Computed values

## SiCl-covered Si-terminated TiSi(210) surface (cell axes b < c < a), supercell area of 0.97 nm²
r2SCAN+rVV10//rev-vdW-DF2 results
remark: not checked against measurements
average formation energy ΔE_form per adsorbed species at 1.0 adsorbates/nm², with gaseous SiH4, HCl and H2 as references: -1.03 eV
average formation energy ΔE_form per adsorbed species at 12.3 adsorbates/nm², with gaseous SiH4, HCl and H2 as references: -0.55 eV

## Ag (Fm-3m, #225), Ca_Ag at the ISF on the (111) plane
RPBE on rescaled r2SCAN geometries (VASP) results
remark: not checked against measurements
segregation energy at the site closest to the fault plane (negative = bound): -0.022 eV

## orthorhombic (Pca2_1) Hf0.5Zr0.5O2(001) ferroelectric capacitor with W(110) electrodes at zero bias, 8 cation planes thick, ordered alloy, bcc W strained to fit the film, abrupt single-domain model, polarization counted from cubic fluorite, with Ta in place of all the outermost cations and 1/2 O added for each outermost cation at its top interface, at the top electrode
PBEsol on r2SCAN+rVV10 geometries results
remark: the same calculation in r2SCAN+rVV10 missed its lab check; includes any change in the interface's bonding
change in electron Schottky barrier height on polarization reversal (P away from minus toward the electrode): 0.68 eV

## the reaction ScCp2Cl* + H* → ScCpCl* + CpH* on Al/Sc-terminated Al3Sc(111)
harmonic transition-state theory on optB88-vdW//rev-vdW-DF2 results
remark: the same calculation in rev-vdW-DF2 missed its lab check on barriers; DFT didn't follow the whole path; an earlier saddle may be higher
log10 of the forward rate constant in site⁻¹ s⁻¹ at 200 °C and unit coverages: 4.7
log10 of the forward rate constant in site⁻¹ s⁻¹ at 300 °C and unit coverages: 6.0
log10 of the forward rate constant in site⁻¹ s⁻¹ at 400 °C and unit coverages: 7.0
log10 of the backward rate constant in site⁻¹ s⁻¹ at 300 °C and unit coverages: 8.8

## slab model of the cubic ZrO2 (110) surface (Fm-3m, free-standing, 5 cation layers), adsorbates: none, symmetry: constrained
one-shot HSE06 on r2SCAN+rVV10 orbitals and geometries results
remark: not checked against measurements; keeps its phase only while its symmetry is held; the k-mesh can miss a band edge
χ (bulk CBM, two-surface average): 1.26 eV

## gas-phase reaction InH2(NEtMe) → InH + HNEtMe
transition-state theory on r2SCAN-D4//PBE0-D3(BJ) results
remark: not checked against measurements
log10 k∞ (s⁻¹) at 200 °C: -5.7
log10 k∞ (s⁻¹) at 300 °C: -2.3
log10 k∞ (s⁻¹) at 400 °C: 0.0

## hydroxylated wurtzite ZnO(0001) (5.6 bridging OH/nm²), band of the antisymmetric Mo-O stretch of O bonded to Mo and Zn (one mode per cell) at the reacting site after the step O-H* + MoO2Cl2 → O-MoO2Cl* + HCl, 1.1 nm² surface cell
GGA-PBEsol results
remark: not checked against measurements; the slab has an unscreened polarization field; the product may have lower forms; rough, from few k-points
sum of the two in-plane components of the infrared intensity per cell: 620 km/mol

## diamond cubic Si (Fd-3m), Pd on Si's site, charge +1, spin 1/2, about C3v symmetry, nucleus: Si with 4 Si at 2.34 to 2.35 Å, 2.34 Å from the atom with the most spin, mean of 3 alike
r2SCAN on HSE06 geometries results
integrated spin magnetization in the atom's Voronoi volume: 0.016 electrons

## Ru(0001) surface with a 1/4 ML p(2×2) oxygen adlayer in hcp hollow sites, surface O atom (bonded to 3 Ru, and to Al of the adsorbate; 0.1 Å above the adsorbate-free surface's top heavy atom) beside intact adsorbed AlH3(NMe3), coverage = 0.99/nm2
r2SCAN ΔSCF on r2SCAN+rVV10 geometries results
remark: its lab check passed, but had no case like this; at best metastable, as a reacted form is lower
Fermi-referenced O 1s XPS binding energy calibrated to a single measured peak: 530.35 eV

## gaseous B(NMe3), name: (trimethylamine)boron
ωB97M-V without VV10//ωB97X-D3(BJ) results
dipole moment: 6.19 D

## amorphous InGaZnO4, O atom (bonded to 2 In, 1 Ga and 1 Zn at 1.98 to 2.23 Å), defect-free, quenched sample 6
LAK on r2SCAN geometries results
remark: such values missed their lab check; a learned potential made the glass
¹⁷O QCC (C_Q): -2.90 MHz

## gaseous Hf(NMe2)(OEt)⁻, doublet, anion of: (dimethylamido)(ethoxo)hafnium
ωB97X-D3(BJ) results
remark: more diffuse functions might bind the anion more
Hf–N distance: 2.087 Å
Hf–O distance: 1.969 Å
angle between the Hf–N and Hf–O bonds: 139 °

## hydroxylated α-cristobalite SiO2(101) (single silanols, 4.9 OH/nm²), band of the rock of CH3 bonded to N (the lower in wavenumber of 2 such; 4 modes per cell) at the reacting site after the step O-H* + Hf(NEtMe)4 → O-Hf(NEtMe)3* + HNEtMe, 1.6 nm² surface cell
r2SCAN+rVV10 results
remark: the product may have lower forms
contrib. of named motion to band: 57 %

## iPrOH adsorbed on chlorinated monoclinic HfO2(-111), with 2.3 terminal Cl and 6.9 bridging Cl per nm², coverage 0.76 per nm², intact
r2SCAN+rVV10 results
remark: not checked against measurements
binding energy to the surface (negative if bound): -0.63 eV

## a-Ga2O3, Ga atom (bonded to 6 O; to 5 O without the defect; 3.77 Å from the defect) at an O vacancy holding one H (charge +1; as H on metal; the missing O was bonded to 3 Ga; nearest metals Ga at 1.9 Å, Ga at 2.2 Å, Ga at 2.3 Å, Ga at 3.3 Å and Ga at 3.7 Å)
HSE06 on r2SCAN geometries results
remark: such values missed their lab check; a learned potential made the glass
gallium-71 quadrupolar coupling C_Q: 28.9 MHz

## (Ca, Ta)-codoped w-AlN with Ca on 8.33% and Ta on 4.17% of cation sites, zero stress, one Al42Ca4Ta2N48 special quasirandom structure (SQS)
HSE results
remark: not checked against measurements
unit-cell edge length a: 3.179 Å
c-axis lattice parameter: 5.029 Å

## Ru2Si (Pnma, #62), antisite silicon on the ruthenium sublattice (Si_Ru), 4c Ru position, closest atom Si at 2.44 Å
r²SCAN results
Ω_rel (supercell size: 192 sites): 0.9 Å3
d_min(defect–Si): 2.51 Å
displacement of the Si defect atom from its site center: 0.26 Å
QTAIM charge of the Si defect atom: 0.27 e

## aqueous Y(OH)2(H2O)-OY(OH)2(H2O) + H3PO4 reaction (Y–O cleavage, Y2O3 cluster model), 3 additional explicit H₂O, etchant at 1 mol L⁻¹, path starting with binding of the new group at the metal center
LC-ωPBE-D3(BJ)/SMD//B3LYP-D4 results
remark: this method missed its lab check; includes the metal's uptake of water; the metal may hold too few waters; forms with a further bridge, which can be much lower, were left out
Gibbs energy of the fourth intermediate relative to the separated reactants (with the bond whole and a new group other than water on the metal, 25 °C): -160.8 kJ/mol
Gibbs free energy of the fifth transition state (Y–O bond cleavage) relative to the separated reactants at 25 °C: -113.3 kJ mol⁻¹
ΔG of the product complex vs. separated reactants (25 °C): -120.1 kJ mol⁻¹

## bare W(110), reaction Ta(NtBu)(NMe2)3 → Ta(NtBu)(NMe2)2* + NMe2* (Ta(NtBu)(NMe2)3 = (tert-butylimido)tris(dimethylamido)tantalum), 1.13 nm² cell
r2SCAN+rVV10 results
net Bader charge of the reacting W atom at the TS: 0.42 e
net Bader charge of the reacting Ta atom at the TS: 1.77 e
net Bader charge of the reacting N atom at the TS: -1.17 e

## one Rh adatom on freestanding monolayer h-BN with a ring vacancy of six atoms whose 6 edge atoms each bear one H
r2SCAN+rVV10 results
remark: this method missed its lab check
Eb at the lowest-energy site, relative to the free atom (positive = bound): 2.04 eV
transition-state energy for penetration relative to the free atom: -1.10 eV
adsorption energy at the most stable site relative to bulk Rh, negative if more stable than the bulk: 3.75 eV
energy relative to bulk Rh at the transition state for passing through: 4.69 eV
ΔE at the most stable site, relative to an adatom on the defect-free sheet: -1.04 eV
energy of the penetration transition state referenced to the adatom on the pristine sheet: -0.10 eV

## R3m InGaZnO4 with Al substituted for 4% of the Zn atoms (4.9×10²⁰ cm⁻³), crystalline, Ga and Zn in distinct layers, ordered neutral dopants, lattice constants fixed at pristine r2SCAN values, SOC neglected
r²SCAN results
remark: not checked against measurements
change in VBM energy due to doping, with the host atom cores as reference: -0.027 eV
spectral weight retained by the valence band edge: 88 %
Al contribution to the valence band maximum: 0.0 %
shift of the conduction band minimum on doping, referenced to the host atomic cores: -0.019 eV
spectral weight retained by the conduction band edge: 100 %
Al character of the CBM: 0.2 %

## reaction [ReO2F3(H2O)] + HF ⇌ [ReO2F3(HF)] + H2O in aqueous solution
ωB97M-V/C-PCM//B3LYP-D4 with no outer waters results
remark: not checked against measurements, and ωB97M-V/SMD's mean absolute error on binding constants is 8.1 log units
common logarithm of the reaction equilibrium constant at 25 °C: -8.7

## substitutional Sn on the Si site in freestanding MoSi2N4 monolayer
r2SCAN+rVV10 results
remark: such values missed their lab check
ε(−/0) − Ev: 0.72 eV
Ec − ε(−/0): 1.18 eV
CTL (0/-1) w.r.t. vacuum: -4.75 eV

## La,Al-codoped polar orthorhombic (Pca2_1) Hf0.5Zr0.5O2 with La on 3.12% and Al on 3.12% of the cation sites and compensating vacancies on 1.56% of the O sites, stress-free, one Hf15Zr15LaAlO63 SQS, homogeneous ferroelectric reversal, oxygen shifting across the cation planes via the Pbcm phase
HSE06 on r2SCAN+rVV10 geometries results
calculated band gap Eg (at the transition state): 5.02 eV

## the gas-phase reaction Zr(CH3O)(MeCp)2(CH3) → Zr(cyclo[C(CH2)CHCHCHCH])(MeCp)(CH3) + CH3OH
optB88-vdW//PBE0-D3(BJ) results
remark: not checked against measurements
ΔrH(298 K): 228.2 kJ mol⁻¹

## single gas-phase pair of neutral B and Ca atoms, lowest-energy state found, with respect to the isolated atoms
scalar-relativistic MP2 results
remark: not checked against measurements
pair potential V(r) at r = 1.4 Å: 6.415 eV
pair potential V(r) at r = 1.5 Å: 4.758 eV
pair potential V(r) at r = 1.6 Å: 3.517 eV
pair potential V(r) at r = 1.8 Å: 1.469 eV
pair potential V(r) at r = 2 Å: 0.200 eV
pair potential V(r) at r = 2.2 Å: -0.285 eV

## the reaction SiF3* → SiF2* + F* on Ru/Si-terminated CsCl-type RuSi(110)
RPBE//rev-vdW-DF2 results
remark: not checked against measurements
energy of reaction with all species adsorbed separately: 0.62 eV

## wurtzite Al0.67Sc0.33N with O on 12.5% of the anion sites and compensating vacancies on 4.17% of the cation sites, stress-free, one quasi-random Al30Sc16N42O6 cell, single domain
DFT-LDA results
remark: not checked against measurements
piezoelectric modulus e33: 2.72 C/m²
piezoelectric modulus e31: -0.68 C/m²
piezoelectric modulus e15: -0.23 C/m²
e31,eff of a substrate-clamped thin film: -2.66 C/m²

## R3m InGaZnO4 with 2.78% of the O atoms replaced by Se (1.4×10²¹ cm⁻³), crystal with Ga and Zn in separate layers, periodic array of neutral dopants, site beside 1 Ga and 3 Zn, at the undoped r2SCAN lattice, site symmetry m, no spin-orbit coupling
TASK on r2SCAN geometries results
remark: not checked against measurements; another form is close in energy, and other methods may prefer it; the valence band edge is ill-defined
valence band edge shift due to doping (lowest split component): -0.286 eV
spectral weight (SW) of the lowest of the levels split from the top of the valence band: 47 %
doping-induced shift of the second-lowest VBM-derived level: 0.481 eV
spectral weight carried by the second-lowest component of the split valence band maximum: 37 %

## gaseous isopropoxodimethylindium (InMe2(OiPr)), C atom (bonded to H, O and 2 C), molecule in isolation
r2SCAN on r2SCAN+rVV10 geometries results
net Bader charge of the carbon atom in the ground state: 0.61 e
QTAIM charge of C in the presence of the core hole, including the hole's charge: -0.53 e

## gaseous SiCl2BrI, name: bromodichloroiodosilane
r2SCAN-D4//ωB97X-D3(BJ) results
remark: not checked against measurements
EA_adiab: 1.50 eV
anion vertical detachment energy: 2.83 eV

## fluorinated bixbyite Y2O3(111), with 9.3 F per nm²
HSE06//r2SCAN+rVV10 results
remark: one of several forms of this termination; this level lies at the slab's back; a thin slab's edges, which may be those of its other face
valence-band maximum (VBM) referenced to the vacuum level: -6.28 eV
vacuum-aligned conduction band minimum: -1.83 eV